Computed values

KOs2O5(OH) in Cc by r2SCAN+rVV10 → maximal altermagnetic spin-splitting energy 0.36 eV, mean altermagnetic band splitting 0.083 eV, energy of the lowest non-altermagnetic order relative to the lowest altermagnetic order 101.1 meV per magnetic atom
Sr₂YOsO₆ in P2₁/c, No. 14 by DFT-r2SCAN → maximal altermagnetic spin-splitting energy 0.05 eV, mean altermagnetic band splitting 0.010 eV, energy of the lowest non-altermagnetic order relative to the lowest altermagnetic order 0.7 meV per magnetic atom
Mn₂Cr₃O₁₀ in P4₂/mnm, No. 136 by r2SCAN+U → maximal altermagnetic spin-splitting energy 0.27 eV, mean altermagnetic band splitting 0.056 eV, energy of the lowest non-altermagnetic order relative to the lowest altermagnetic order 1.6 meV per magnetic atom
HgVO3 in Pnma by r2SCAN+U → maximal altermagnetic spin-splitting energy 0.10 eV, mean altermagnetic band splitting 0.022 eV, energy of the lowest non-altermagnetic order relative to the lowest altermagnetic order 3.9 meV per magnetic atom